Calculated properties

1. orthorhombic YIrH$_{3}$ (Cmcm): r2SCAN CIE 1976 lightness 73, a* value 1, CIE b* 11, C* value in CIELAB color space 11